Computed values

Calculations on Ag_Cu in Pt7Cu2 (space group P-31m) (substituted fraction x = 1/6) with r2SCAN yield a substitution energy of 0.56 eV.
With r2SCAN+rVV10, we obtain for Cl_Te (next to 3 Pd) in HfPdTe4 (space group P-3m1) (substituted fraction x = 1/16) a density of states within about 0.4 eV of the Fermi level of 0.354 states/eV per atom.